DFT results

rutile SnO2 [P42/mnm], vacancy of Sn, charge -1, spin 1/2, about C1 symmetry, nucleus: Sn with 6 O at 1.95 to 2.10 Å, 4.43 Å from the atom with the most spin by PBEsol on HSE06 geometries (remark: the state is in doubt; the isotropic part lacks core polarization) -> a_iso(¹¹⁹Sn) 23.1 MHz, axial component b of the tin-119 hyperfine tensor (A∥ = A_iso + 2b) -0.32 MHz